DFT results

r2SCAN+rVV10 gives Hf2CBrCl (space group P3m1) a cell volume per atom of 18.6 Å3/atom.
r2SCAN+rVV10 gives K₃InBr₄ (space group I4/mmm) a first-neighbor distance r(K–Br) of 3.25 Å and a first-neighbor distance r(In–Br) of 3.27 Å.